At the DFT-r2SCAN level, β-UO2(SO4) (space group P2_1/c, #14) (remark: without LO-TO splitting) shows a highest zone-center phonon of 1230 cm-1.